Relaxed structures from a DFT study of AlCl3 adsorbed on Al/Sc-terminated Al3Sc(111) precovered with 2.5 Me-amd per nm²

They can include metastable forms and reference structures, such as a clean host or a free molecule. Learned potentials proposed many of the starting structures, and made any amorphous part.

A slab (Al85C20Cl3H45N10Sc28), relaxed in rev-vdW-DF2 with the first 56 atoms held:
191
Lattice="15.3199 0 0 -7.66 13.2674 0 0 0 27.5" pbc="T T F"
Sc 0 0 6
Al 7.66 0 6
Al 2.736 0.948 6
Al 10.396 0.948 6
Sc 5.471 1.895 6
Al 13.131 1.895 6
Al 0.547 2.843 6
Al 8.207 2.843 6
Al 3.283 3.791 6
Sc 10.943 3.791 6
Al -1.641 4.738 6
Al 6.019 4.738 6
Sc 1.094 5.686 6
Al 8.754 5.686 6
Al -3.83 6.634 6
Al 3.83 6.634 6
Al -1.094 7.581 6
Sc 6.566 7.581 6
Al 1.641 8.529 6
Al 9.301 8.529 6
Sc -3.283 9.477 6
Al 4.377 9.477 6
Al -0.547 10.424 6
Al 7.113 10.424 6
Al -5.471 11.372 6
Sc 2.189 11.372 6
Al -2.736 12.32 6
Al 4.924 12.32 6
Al 6.019 0.316 8.364
Al 13.678 0.316 8.364
Al 1.094 1.264 8.364
Sc 8.754 1.264 8.364
Al 3.83 2.211 8.364
Al 11.49 2.211 8.364
Sc -1.094 3.159 8.364
Al 6.566 3.159 8.364
Al 1.641 4.107 8.364
Al 9.301 4.107 8.364
Sc 4.377 5.054 8.364
Al 12.037 5.054 8.364
Al -0.547 6.002 8.364
Al 7.113 6.002 8.364
Al 2.189 6.95 8.364
Sc 9.848 6.95 8.364
Al -2.736 7.897 8.364
Al 4.924 7.897 8.364
Sc 0 8.845 8.364
Al 7.66 8.845 8.364
Al -4.924 9.793 8.364
Al 2.736 9.793 8.364
Al -2.189 10.74 8.364
Sc 5.471 10.74 8.364
Al 0.547 11.688 8.364
Al 8.207 11.688 8.364
Sc -4.377 12.636 8.364
Al 3.283 12.636 8.364
Sc 12.067 0.634 10.741
Al 9.848 2.535 10.694
Al 4.913 3.462 10.749
Al 12.607 3.485 10.665
Al 10.38 5.392 10.694
Sc -2.205 6.317 10.739
Al 0.525 7.261 10.749
Al -4.415 8.21 10.689
Sc 3.27 8.242 10.712
Al -1.637 9.142 10.683
Al -3.838 11.103 10.724
Al 3.853 11.055 10.722
Sc -1.073 12.012 10.75
Al -6.049 12.962 10.747
Al 4.39 0.602 10.752
Al 7.104 1.587 10.773
Sc 2.183 2.517 10.761
Al -0.001 4.448 10.759
Al 2.716 5.393 10.773
Al 5.44 6.298 10.832
Al 8.207 7.27 10.8
Al 6.041 9.162 10.758
Al 1.061 10.063 10.825
Sc 8.76 10.154 10.816
Al 6.597 12.019 10.765
Al 1.633 12.978 10.797
Al -0.56 1.639 10.875
Sc 7.649 4.421 10.976
Sc 10.979 3.828 12.926
Sc -3.312 9.425 12.948
Al 2.8 0.759 12.988
Al 10.419 1.078 13.003
Al 9.383 8.505 13.027
Al 4.975 12.156 12.989
Al 3.305 3.837 13.073
Al 11.478 6.603 13.136
Al 3.752 6.697 13.08
Al -1.107 7.627 13.125
Al 4.592 9.428 13.077
Al -0.687 10.341 13.103
Sc 2.236 11.342 13.129
Al -2.777 12.215 13.121
Al 13.09 2.01 13.204
Al 0.531 2.925 13.205
Al -1.658 4.703 13.174
Sc 1.056 5.709 13.241
Sc -0.03 0.076 13.264
Sc 5.484 1.848 13.261
Al 5.918 4.687 13.292
Al 8.882 5.661 13.324
Sc 6.644 7.469 13.254
Al 1.595 8.504 13.262
Al 0.046 13.255 13.266
Al 8.294 2.77 13.478
Al 7.158 10.413 13.554
Al -5.453 11.344 13.573
N 1.684 9.85 14.676
N 0.87 12.178 14.678
C 0.47 10.737 14.784
N 13.682 1.066 14.934
N 0.56 1.811 14.941
H 11.662 0.516 15.1
H 2.538 2.481 15.14
N 6.001 5.556 15.121
N 8.177 6.427 15.097
N 6.062 1.99 15.414
N 8.161 2.951 15.431
H 4.167 4.583 15.434
H 10.203 6.923 15.409
H 4.266 0.924 15.489
H 10.04 3.881 15.468
N 7.387 10.583 15.54
C -0.49 1.281 15.607
Al -1.128 5.571 15.591
N -5.645 11.044 15.552
H 9.264 0.608 15.674
C 6.998 6.226 15.728
H 3.25 8.842 15.651
H 5.302 10.642 15.653
H -3.623 11.546 15.693
C 12.537 0.63 15.752
C 1.733 2.094 15.78
Cl 1.112 5.834 15.942
C 9.244 7.021 15.93
C 2.394 9.489 15.913
C 1.327 12.836 15.909
C 4.815 5.298 15.957
H -0.729 9.402 16.012
C -0.383 10.445 16.012
H -1.269 11.101 16.013
C 7.103 2.469 16.099
H 4.215 6.204 16.143
H 9.079 8.095 16.116
C 4.994 1.367 16.188
C 9.324 3.426 16.174
C 8.549 10.723 16.201
H 5.049 12.926 16.236
H 2.108 1.189 16.282
C 6.156 10.441 16.318
C -4.413 11.136 16.338
H 2.212 12.347 16.354
H 12.302 1.399 16.507
H 1.493 2.869 16.527
Cl -2.201 7.259 16.502
H 2.797 10.365 16.451
H 1.751 8.92 16.607
H 9.854 2.615 16.707
H 6.014 9.42 16.716
H -4.063 10.148 16.691
H 0.535 12.862 16.681
H 5.36 0.541 16.827
H 4.448 2.087 16.827
H 9.076 4.215 16.903
H 5.107 4.85 16.921
H 9.341 6.491 16.891
C -0.305 0.85 17.038
Cl -1.635 3.93 16.971
H 0.166 10.617 16.957
H 0.47 0.069 17.087
C 6.79 6.753 17.13
H 6.106 11.151 17.16
H -4.517 11.802 17.213
H 5.754 7.07 17.286
H 7.449 7.597 17.349
H 14.099 0.46 17.483
H 0.031 1.7 17.645
C 7.086 2.427 17.608
C 8.613 10.48 17.695
H 7.006 5.963 17.871
H 9.473 9.839 17.937
H 7.124 1.383 17.96
H 6.151 2.854 18
H 7.927 2.96 18.059
H 7.709 9.998 18.076
H -6.565 11.419 18.254

A slab (Al85C20Cl3H45N10Sc28), relaxed in rev-vdW-DF2 with the first 56 atoms held:
191
Lattice="15.3199 0 0 -7.66 13.2674 0 0 0 27.5" pbc="T T F"
Sc 0 0 6
Al 7.66 0 6
Al 2.736 0.948 6
Al 10.396 0.948 6
Sc 5.471 1.895 6
Al 13.131 1.895 6
Al 0.547 2.843 6
Al 8.207 2.843 6
Al 3.283 3.791 6
Sc 10.943 3.791 6
Al -1.641 4.738 6
Al 6.019 4.738 6
Sc 1.094 5.686 6
Al 8.754 5.686 6
Al -3.83 6.634 6
Al 3.83 6.634 6
Al -1.094 7.581 6
Sc 6.566 7.581 6
Al 1.641 8.529 6
Al 9.301 8.529 6
Sc -3.283 9.477 6
Al 4.377 9.477 6
Al -0.547 10.424 6
Al 7.113 10.424 6
Al -5.471 11.372 6
Sc 2.189 11.372 6
Al -2.736 12.32 6
Al 4.924 12.32 6
Al 6.019 0.316 8.364
Al 13.678 0.316 8.364
Al 1.094 1.264 8.364
Sc 8.754 1.264 8.364
Al 3.83 2.211 8.364
Al 11.49 2.211 8.364
Sc -1.094 3.159 8.364
Al 6.566 3.159 8.364
Al 1.641 4.107 8.364
Al 9.301 4.107 8.364
Sc 4.377 5.054 8.364
Al 12.037 5.054 8.364
Al -0.547 6.002 8.364
Al 7.113 6.002 8.364
Al 2.189 6.95 8.364
Sc 9.848 6.95 8.364
Al -2.736 7.897 8.364
Al 4.924 7.897 8.364
Sc 0 8.845 8.364
Al 7.66 8.845 8.364
Al -4.924 9.793 8.364
Al 2.736 9.793 8.364
Al -2.189 10.74 8.364
Sc 5.471 10.74 8.364
Al 0.547 11.688 8.364
Al 8.207 11.688 8.364
Sc -4.377 12.636 8.364
Al 3.283 12.636 8.364
Al 4.397 0.631 10.74
Sc 12.075 0.652 10.702
Al 7.112 1.607 10.723
Sc 2.215 2.528 10.747
Al 9.86 2.529 10.745
Al -0.003 4.391 10.709
Sc 7.671 4.422 10.721
Al 2.754 5.368 10.686
Al 0.534 7.242 10.664
Al -1.673 9.146 10.685
Al 6.033 9.132 10.725
Al 3.79 11.055 10.682
Sc -1.038 12.018 10.705
Al -6.017 12.984 10.731
Al -0.558 1.631 10.81
Al 4.924 3.51 10.82
Al 12.567 3.488 10.758
Al 10.364 5.369 10.759
Al 5.466 6.294 10.789
Al 8.178 7.271 10.777
Al -4.435 8.153 10.831
Al 1.055 10.025 10.816
Sc 8.772 10.139 10.819
Al -3.824 11.087 10.758
Al 6.542 11.949 10.84
Al 1.643 13.013 10.777
Sc -2.199 6.281 10.881
Sc 3.286 8.18 10.869
Sc 1.109 5.695 12.939
Al 10.438 1.032 13.034
Al -0.909 7.658 13.012
Al 4.497 9.625 12.967
Al -2.693 12.349 12.97
Al 4.784 12.313 13.04
Al 8.19 2.754 13.104
Al 0.591 2.969 13.122
Sc -3.292 9.48 13.087
Al -0.66 10.384 13.061
Sc 2.121 11.396 13.097
Sc 0.009 0.046 13.155
Al 7.691 0.044 13.213
Al 2.752 0.866 13.158
Sc 5.476 1.876 13.166
Al 13.132 1.948 13.238
Al 3.295 3.781 13.233
Sc 10.91 3.833 13.247
Al 6.061 4.713 13.243
Al 8.724 5.75 13.151
Al 9.146 8.5 13.209
Al -5.334 11.408 13.234
Al 11.409 6.644 13.251
Sc 6.459 7.58 13.283
Al 1.634 8.535 13.313
Al 7.081 10.472 13.281
Al 3.793 6.511 13.379
Al -1.606 4.693 13.497
N -3.736 7.993 14.64
N 13.912 0.869 14.668
N 1.675 9.947 14.683
N -4.601 10.317 14.711
N 7.077 11.825 14.686
N 0.807 12.268 14.674
C 0.448 10.817 14.768
C 5.862 12.695 14.755
C -4.955 8.864 14.882
H 1.926 5.432 15.315
N 3.571 6.71 15.305
N 5.64 7.635 15.324
N 11.287 4.004 15.413
N -1.852 4.774 15.444
H -1.9 7.348 15.431
H 7.572 8.38 15.354
H 9.242 3.522 15.492
H -0.144 5.935 15.589
H -3.84 12.07 15.617
H 9.007 0.777 15.66
Cl 5.559 1.169 15.73
H -0.66 2.528 15.718
Al 4.142 2.929 15.663
H 3.438 9.371 15.662
C -2.862 7.744 15.792
H 8.636 10.932 15.75
C 14.219 1.547 15.938
C 2.446 9.774 15.916
C -4.099 11.037 15.896
C 7.894 11.722 15.902
C 1.118 12.997 15.916
H 4.055 12.979 15.91
C 2.409 6.174 15.983
C 4.565 7.259 16.004
H -0.686 9.439 15.984
C -0.391 10.498 15.994
H -1.293 11.125 16.012
H 4.719 11.32 15.961
C 4.982 12.387 15.96
C 12.38 4.335 16.097
C 6.751 8.177 16.067
H -6.867 12.647 16.131
C 10.094 3.64 16.182
C -0.718 5.248 16.227
H 1.669 6.95 16.248
H 9.498 7.483 16.302
C 9.811 8.538 16.264
H -3.2 10.577 16.329
H -2.644 8.658 16.362
H 2.607 10.722 16.448
H 13.306 1.704 16.541
H -0.039 4.436 16.548
H -3.287 7 16.489
H 8.963 9.173 16.538
H 1.991 12.592 16.451
H -0.373 0.997 16.551
H 1.959 9.075 16.623
H 6.526 9.142 16.561
H 0.26 13.011 16.609
Cl 2.348 2.336 16.749
H 10.208 2.68 16.717
H -4.856 11.098 16.698
H 7.147 7.467 16.815
H 7.289 11.458 16.788
Cl 5.275 4.286 16.936
H 9.805 4.422 16.906
H 2.673 5.598 16.885
H 0.162 10.685 16.932
H 5.474 12.62 16.921
H -4.746 8.687 17.046
H -1.025 5.823 17.116
C 4.48 7.504 17.487
C 12.415 4.221 17.604
H 4.692 8.563 17.701
H 3.496 7.26 17.897
H 11.726 3.447 17.96
H -1.899 3.974 17.963
H 5.231 6.901 18.018
H 12.115 5.171 18.079

A slab (Al85C20Cl3H45N10Sc28), relaxed in rev-vdW-DF2 with the first 56 atoms held:
191
Lattice="15.3199 0 0 -7.66 13.2674 0 0 0 27.5" pbc="T T F"
Sc 0 0 6
Al 7.66 0 6
Al 2.736 0.948 6
Al 10.396 0.948 6
Sc 5.471 1.895 6
Al 13.131 1.895 6
Al 0.547 2.843 6
Al 8.207 2.843 6
Al 3.283 3.791 6
Sc 10.943 3.791 6
Al -1.641 4.738 6
Al 6.019 4.738 6
Sc 1.094 5.686 6
Al 8.754 5.686 6
Al -3.83 6.634 6
Al 3.83 6.634 6
Al -1.094 7.581 6
Sc 6.566 7.581 6
Al 1.641 8.529 6
Al 9.301 8.529 6
Sc -3.283 9.477 6
Al 4.377 9.477 6
Al -0.547 10.424 6
Al 7.113 10.424 6
Al -5.471 11.372 6
Sc 2.189 11.372 6
Al -2.736 12.32 6
Al 4.924 12.32 6
Al 6.019 0.316 8.364
Al 13.678 0.316 8.364
Al 1.094 1.264 8.364
Sc 8.754 1.264 8.364
Al 3.83 2.211 8.364
Al 11.49 2.211 8.364
Sc -1.094 3.159 8.364
Al 6.566 3.159 8.364
Al 1.641 4.107 8.364
Al 9.301 4.107 8.364
Sc 4.377 5.054 8.364
Al 12.037 5.054 8.364
Al -0.547 6.002 8.364
Al 7.113 6.002 8.364
Al 2.189 6.95 8.364
Sc 9.848 6.95 8.364
Al -2.736 7.897 8.364
Al 4.924 7.897 8.364
Sc 0 8.845 8.364
Al 7.66 8.845 8.364
Al -4.924 9.793 8.364
Al 2.736 9.793 8.364
Al -2.189 10.74 8.364
Sc 5.471 10.74 8.364
Al 0.547 11.688 8.364
Al 8.207 11.688 8.364
Sc -4.377 12.636 8.364
Al 3.283 12.636 8.364
Sc 12.068 0.598 10.726
Al -0.556 1.639 10.708
Al 7.103 1.562 10.734
Sc 2.209 2.552 10.742
Sc -2.155 6.314 10.697
Al 8.215 7.264 10.71
Al -4.366 8.201 10.725
Al 6.025 9.138 10.732
Al -3.859 11.038 10.74
Al 6.561 11.989 10.673
Al -6.017 12.946 10.676
Al 1.647 12.909 10.748
Al 4.333 0.585 10.837
Al 9.858 2.512 10.77
Al 4.932 3.519 10.81
Al 12.583 3.468 10.77
Al -0.005 4.405 10.806
Sc 7.733 4.405 10.769
Al 2.73 5.384 10.753
Al 10.421 5.39 10.805
Al 5.504 6.3 10.751
Al 0.526 7.293 10.759
Sc 3.284 8.206 10.796
Al -1.623 9.157 10.804
Al 1.103 10.135 10.756
Sc 8.719 10.106 10.791
Al 3.875 11.029 10.848
Sc -1.129 11.989 10.866
Sc 15.269 0.023 12.911
Al 10.367 0.972 12.923
Al -3.769 6.684 13.034
Al 9.334 8.406 12.99
Al 1.454 8.579 13.028
Al 7.821 0.052 13.092
Al 2.549 0.927 13.089
Al 13.157 1.941 13.139
Al 6.073 4.772 13.076
Al 3.904 6.51 13.097
Al -5.498 11.494 13.067
Sc 5.432 1.912 13.171
Al 0.489 2.831 13.157
Sc 10.858 3.799 13.25
Al -1.704 4.747 13.218
Sc 1.064 5.708 13.213
Al 8.747 5.743 13.225
Al -1.123 7.62 13.166
Sc 6.599 7.586 13.205
Al 4.494 9.448 13.162
Sc -3.318 9.529 13.238
Al 5.06 12.286 13.178
Al 8.139 2.814 13.293
Al 3.25 3.818 13.285
Sc 2.325 11.37 13.283
Al -2.853 12.35 13.299
Al -0.535 10.463 13.521
Al 7.14 10.466 13.465
N 4.868 0.427 14.718
N 4.037 2.754 14.715
C 3.652 1.312 14.799
N 9.527 5.314 15.038
N 3.641 9.87 14.987
N 4.039 12.147 14.999
N 9.15 3.02 15.058
H 2.981 7.876 15.096
H 11.749 0.975 15.196
H 8.73 0.979 15.377
H 9.425 7.369 15.404
N 6.738 7.991 15.415
H -5.068 9.52 15.405
N -3.007 9.908 15.4
N 7.305 10.242 15.42
H 6.439 5.92 15.525
N -0.755 10.417 15.468
H 7.942 12.233 15.479
C 9.668 4.124 15.647
H 1.301 10.652 15.626
H 4.485 4.536 15.738
Al -0.852 5.074 15.662
C 3.863 10.998 15.684
H -1.124 12.934 15.739
C 11.901 0.082 15.822
C 9.907 6.488 15.845
C 3.307 8.675 15.777
C 4.439 3.455 15.945
Cl 1.337 5.656 15.858
H 10.994 6.66 15.872
C 5.599 0.197 15.967
C 2.763 0.982 15.996
H 1.852 1.602 15.99
C 8.943 1.882 15.966
H -5.195 13.19 15.953
C 7.031 9.105 16.087
C -4.26 9.724 16.13
C -1.914 10.171 16.107
H 12.927 0.143 16.223
C 6.495 6.782 16.206
C 7.66 11.434 16.185
H 5.438 3.152 16.312
H 4.184 8.303 16.326
C 0.42 10.663 16.285
H 5.859 1.136 16.482
H 2.481 8.854 16.479
H 9.811 1.675 16.601
H 8.073 2.085 16.616
H 11.184 0.129 16.654
H -4.558 10.636 16.68
H -2.64 12.843 16.676
Cl -1.041 3.204 16.785
H 3.705 3.31 16.756
H 5.537 6.814 16.761
H -4.217 8.874 16.833
H 8.531 11.275 16.845
H 0.396 11.649 16.792
H 6.829 11.822 16.801
H 9.534 6.378 16.876
Cl -1.853 6.616 16.865
H 7.301 6.574 16.931
H 3.277 1.148 16.961
H 11.051 3.116 16.962
C 10.42 4.014 16.952
H 0.577 9.883 17.05
H 11.088 4.866 17.108
C 3.881 10.995 17.192
C 7.092 9.092 17.599
H 4.063 9.995 17.593
C -1.924 10.194 17.616
H 2.92 11.352 17.601
H 4.66 11.669 17.569
H 9.728 3.948 17.81
H 8.08 8.73 17.935
H 6.341 8.415 18.027
H -1.446 9.276 17.996
H 6.944 10.086 18.031
H -2.936 10.235 18.026
H -1.362 11.053 18.007

A slab (Al85C20Cl3H45N10Sc28), relaxed in rev-vdW-DF2 with the first 56 atoms held:
191
Lattice="15.3199 0 0 -7.66 13.2674 0 0 0 27.5" pbc="T T F"
Sc 0 0 6
Al 7.66 0 6
Al 2.736 0.948 6
Al 10.396 0.948 6
Sc 5.471 1.895 6
Al 13.131 1.895 6
Al 0.547 2.843 6
Al 8.207 2.843 6
Al 3.283 3.791 6
Sc 10.943 3.791 6
Al -1.641 4.738 6
Al 6.019 4.738 6
Sc 1.094 5.686 6
Al 8.754 5.686 6
Al -3.83 6.634 6
Al 3.83 6.634 6
Al -1.094 7.581 6
Sc 6.566 7.581 6
Al 1.641 8.529 6
Al 9.301 8.529 6
Sc -3.283 9.477 6
Al 4.377 9.477 6
Al -0.547 10.424 6
Al 7.113 10.424 6
Al -5.471 11.372 6
Sc 2.189 11.372 6
Al -2.736 12.32 6
Al 4.924 12.32 6
Al 6.019 0.316 8.364
Al 13.678 0.316 8.364
Al 1.094 1.264 8.364
Sc 8.754 1.264 8.364
Al 3.83 2.211 8.364
Al 11.49 2.211 8.364
Sc -1.094 3.159 8.364
Al 6.566 3.159 8.364
Al 1.641 4.107 8.364
Al 9.301 4.107 8.364
Sc 4.377 5.054 8.364
Al 12.037 5.054 8.364
Al -0.547 6.002 8.364
Al 7.113 6.002 8.364
Al 2.189 6.95 8.364
Sc 9.848 6.95 8.364
Al -2.736 7.897 8.364
Al 4.924 7.897 8.364
Sc 0 8.845 8.364
Al 7.66 8.845 8.364
Al -4.924 9.793 8.364
Al 2.736 9.793 8.364
Al -2.189 10.74 8.364
Sc 5.471 10.74 8.364
Al 0.547 11.688 8.364
Al 8.207 11.688 8.364
Sc -4.377 12.636 8.364
Al 3.283 12.636 8.364
Sc 12.058 0.603 10.742
Al -0.559 1.635 10.704
Al 9.87 2.515 10.728
Sc 2.207 2.555 10.731
Al 12.601 3.469 10.747
Sc -2.149 6.314 10.69
Al 8.22 7.256 10.725
Al -4.365 8.207 10.726
Al 6.025 9.134 10.743
Al -3.866 11.036 10.746
Al 6.555 11.99 10.677
Al -6.025 12.938 10.674
Al 4.332 0.581 10.83
Al 7.106 1.555 10.752
Al 4.931 3.513 10.809
Al 0.002 4.412 10.796
Sc 7.734 4.401 10.78
Al 2.738 5.388 10.751
Al 10.416 5.402 10.78
Al 5.511 6.296 10.759
Al 0.532 7.3 10.759
Sc 3.287 8.211 10.793
Al -1.619 9.159 10.807
Al 1.106 10.141 10.76
Sc 8.715 10.097 10.803
Al 1.639 12.928 10.776
Al 3.874 11.036 10.859
Sc -1.132 11.985 10.857
Sc 15.265 0.023 12.913
Al 2.546 0.927 13.045
Al 10.34 1.05 12.975
Al -3.756 6.686 13.002
Al 9.344 8.379 13.021
Al 1.47 8.583 13.034
Al 7.803 0.032 13.117
Al 0.488 2.833 13.132
Sc 10.935 3.847 13.124
Al 6.063 4.765 13.066
Al 3.919 6.521 13.091
Al -5.509 11.481 13.083
Sc 5.405 1.881 13.181
Al 13.156 1.947 13.155
Al -1.664 4.756 13.205
Sc 1.084 5.708 13.198
Al -1.106 7.617 13.165
Sc 6.622 7.571 13.227
Al 4.495 9.444 13.181
Sc -3.316 9.521 13.243
Al 5.046 12.304 13.199
Al 8.152 2.794 13.288
Al 3.27 3.825 13.268
Al 8.785 5.693 13.306
Sc 2.321 11.384 13.287
Al -2.871 12.344 13.291
Al -0.535 10.453 13.526
Al 7.123 10.471 13.465
N 4.019 2.75 14.706
N 4.788 0.41 14.75
C 3.588 1.325 14.777
N 9.663 5.016 15.045
N 3.67 9.857 15.013
N 3.962 12.153 15.007
H 3.031 7.858 15.132
H 11.639 0.988 15.189
N 8.504 3.012 15.245
H 10.268 7.011 15.274
N 6.831 7.999 15.426
H -5.049 9.368 15.425
N -3.001 9.825 15.413
N 7.304 10.268 15.413
N -0.757 10.371 15.473
H 7.345 12.357 15.54
H 7.223 1.424 15.6
Al -0.788 5.129 15.649
H 6.195 6.011 15.56
H 1.297 10.629 15.626
H 4.626 4.473 15.745
C 3.839 10.997 15.698
C 11.73 0.101 15.833
C 9.331 3.909 15.762
Cl 1.432 5.577 15.827
C 3.367 8.656 15.808
C 2.631 1.038 15.933
H 1.748 1.695 15.875
C 10.296 6.078 15.85
H -1.398 12.743 15.92
H -5.373 13.262 15.884
C 4.443 3.408 15.952
C 8.072 1.909 16.094
H 11.348 5.875 16.093
C 7.172 9.106 16.08
C -4.242 9.583 16.148
C -1.908 10.101 16.116
C -2.361 13.256 16.057
H 8.852 1.133 16.217
C 6.606 6.79 16.219
C 7.562 11.483 16.179
H 12.704 0.173 16.345
H 4.262 8.29 16.334
C 0.418 10.627 16.288
H 5.379 2.988 16.363
H 2.556 8.828 16.529
H 8.614 11.571 16.504
H 10.922 0.152 16.582
H -3.051 12.548 16.554
H 5.45 0.834 16.747
H 3.66 3.355 16.727
H 7.538 6.38 16.652
H -4.568 10.471 16.723
Cl -1.119 3.285 16.78
H 9.739 6.25 16.788
H -4.163 8.718 16.829
H 0.385 11.611 16.8
H 3.1 1.194 16.922
Cl -1.64 6.741 16.863
H 5.881 6.943 17.041
H 0.586 9.844 17.047
H 7.749 2.256 17.089
C 9.918 3.709 17.138
H 6.918 11.573 17.071
H 10.924 4.138 17.206
C 3.858 11.007 17.206
H 9.985 2.644 17.384
C 7.434 9.081 17.571
H 4.097 10.02 17.612
C -1.911 10.141 17.624
H 2.88 11.311 17.616
H 4.597 11.728 17.575
H 8.216 9.799 17.847
H 9.295 4.192 17.911
H 7.75 8.087 17.905
H -1.345 9.283 18.019
H -2.919 10.094 18.043
H -1.429 11.059 17.992
H 6.53 9.348 18.145

A slab (Al85C20Cl3H45N10Sc28), relaxed in rev-vdW-DF2 with the first 56 atoms held:
191
Lattice="15.3199 0 0 -7.66 13.2674 0 0 0 27.5" pbc="T T F"
Sc 0 0 6
Al 7.66 0 6
Al 2.736 0.948 6
Al 10.396 0.948 6
Sc 5.471 1.895 6
Al 13.131 1.895 6
Al 0.547 2.843 6
Al 8.207 2.843 6
Al 3.283 3.791 6
Sc 10.943 3.791 6
Al -1.641 4.738 6
Al 6.019 4.738 6
Sc 1.094 5.686 6
Al 8.754 5.686 6
Al -3.83 6.634 6
Al 3.83 6.634 6
Al -1.094 7.581 6
Sc 6.566 7.581 6
Al 1.641 8.529 6
Al 9.301 8.529 6
Sc -3.283 9.477 6
Al 4.377 9.477 6
Al -0.547 10.424 6
Al 7.113 10.424 6
Al -5.471 11.372 6
Sc 2.189 11.372 6
Al -2.736 12.32 6
Al 4.924 12.32 6
Al 6.019 0.316 8.364
Al 13.678 0.316 8.364
Al 1.094 1.264 8.364
Sc 8.754 1.264 8.364
Al 3.83 2.211 8.364
Al 11.49 2.211 8.364
Sc -1.094 3.159 8.364
Al 6.566 3.159 8.364
Al 1.641 4.107 8.364
Al 9.301 4.107 8.364
Sc 4.377 5.054 8.364
Al 12.037 5.054 8.364
Al -0.547 6.002 8.364
Al 7.113 6.002 8.364
Al 2.189 6.95 8.364
Sc 9.848 6.95 8.364
Al -2.736 7.897 8.364
Al 4.924 7.897 8.364
Sc 0 8.845 8.364
Al 7.66 8.845 8.364
Al -4.924 9.793 8.364
Al 2.736 9.793 8.364
Al -2.189 10.74 8.364
Sc 5.471 10.74 8.364
Al 0.547 11.688 8.364
Al 8.207 11.688 8.364
Sc -4.377 12.636 8.364
Al 3.283 12.636 8.364
Al 4.322 0.617 10.715
Al -0.564 1.583 10.694
Al 7.097 1.568 10.692
Al 4.923 3.535 10.712
Al 12.539 3.463 10.715
Al 2.743 5.378 10.72
Sc -2.134 6.324 10.71
Al 8.178 7.27 10.746
Al -4.337 8.2 10.735
Sc 3.327 8.227 10.724
Al -1.638 9.173 10.735
Al 1.092 10.116 10.734
Al 3.8 11.089 10.749
Al 6.557 12.017 10.709
Al 1.593 12.943 10.746
Al -5.987 12.954 10.736
Sc 2.18 2.533 10.763
Al 9.8 2.475 10.826
Al -0.031 4.357 10.833
Sc 7.685 4.434 10.752
Al 10.385 5.425 10.796
Al 5.501 6.311 10.789
Al 0.55 7.319 10.795
Sc 8.749 10.096 10.8
Al -3.858 11.057 10.76
Sc -1.15 12.001 10.836
Sc 12.011 0.61 10.878
Al 6.012 9.225 10.881
Sc 5.423 1.901 12.937
Sc 0.038 0.038 12.977
Al 3.844 6.515 13.03
Al -3.752 6.655 13.035
Al 9.409 8.319 13.027
Al 1.7 8.626 13.01
Al 7.638 0.103 13.115
Al 13.291 1.972 13.052
Al 8.028 2.81 13.104
Al 3.43 3.825 13.069
Al -1.761 4.689 13.086
Sc 1.101 5.69 13.132
Al -0.521 10.273 13.091
Al -5.45 11.477 13.123
Sc 10.847 3.807 13.16
Sc 6.544 7.668 13.247
Sc -3.277 9.503 13.224
Al 4.369 9.608 13.195
Sc 2.162 11.431 13.244
Al 2.747 0.975 13.29
Al 10.3 0.966 13.287
Al 6 4.764 13.261
Al -1.081 7.597 13.285
Al 7.106 10.563 13.256
Al 0.553 2.793 13.37
Al 8.65 5.705 13.383
Al 4.965 12.323 13.477
Al -2.759 12.383 13.501
N 10.387 2.302 14.712
N 0.601 4.219 14.701
N -0.245 6.539 14.705
C 9.159 3.163 14.818
N 9.522 4.615 14.762
C -0.617 5.09 14.788
N 4.945 8.715 14.958
N 7.172 9.407 14.962
H 2.894 8.372 15.238
H 9.116 10.178 15.215
N 2.623 11.663 15.421
N -2.523 12.121 15.449
N 4.85 12.289 15.442
H 5.971 0.762 15.524
H -3.56 7.844 15.519
N -3.147 9.893 15.451
H 0.607 11.085 15.467
H 6.924 12.561 15.526
C 6.133 8.815 15.595
H 12.079 1.535 15.69
H 2.2 3.283 15.693
H 0.342 8.287 15.714
H 10.102 6.347 15.792
C 3.832 8.221 15.788
C 8.38 9.592 15.784
C 11.136 2.043 15.945
C 1.367 3.966 15.929
C 0.187 7.217 15.935
H 8.044 1.72 15.975
C 8.292 2.793 16.016
H 7.353 3.367 16.014
H -1.775 3.696 15.969
C -1.494 4.76 15.992
C 9.83 5.304 16.022
H -2.414 5.365 15.972
H 3.918 7.145 16.019
H 8.854 8.632 16.046
C -2.83 10.986 16.126
C 3.724 11.975 16.105
C 5.543 0.002 16.197
C -3.385 8.671 16.223
C 1.412 11.345 16.177
C 6.055 12.582 16.209
H 1.135 6.82 16.339
H 1.816 4.878 16.358
H 11.393 2.966 16.487
H 10.574 1.388 16.639
H 10.677 4.858 16.57
H 13.691 0.314 16.684
H 4.626 0.52 16.667
H 0.755 3.477 16.709
H 8.957 5.327 16.702
H -0.573 7.147 16.735
H 3.761 8.797 16.726
H 8.147 10.153 16.706
H -2.517 8.39 16.845
H 1.044 12.205 16.768
H -4.275 8.744 16.874
H 1.54 10.476 16.85
H 8.805 2.983 16.978
H -0.98 4.95 16.953
C 6.296 8.257 16.988
H 6.257 11.833 16.995
H -1.402 13.068 17.01
H 5.646 7.391 17.15
H 7.327 7.944 17.179
Cl 4.675 3.598 17.34
C -2.781 11.018 17.634
C 3.745 11.978 17.617
H 6.034 9.02 17.744
H -1.741 11.111 17.991
H 4.234 11.064 17.998
H -3.331 11.884 18.028
H 2.74 12.018 18.047
H 4.318 12.831 18.002
H -3.208 10.12 18.086
Cl 2.21 1.042 18.205
Al 4.195 1.741 18.195
Cl 5.501 1.011 19.677
